Ca2Cu2Sn (C2/c), (100) surface, 14.1 Å film by PBEsol → work function 2.59 eV